First-principles data

* C14H14BrFO (P1): r2SCAN+rVV10 linear pressure coefficient of E$_g$ -60.2 meV/GPa, calculated dE_g/d ln V 0.76 eV, calculated volume deformation potential of the minimum direct band gap 1.08 eV, B 12.7 GPa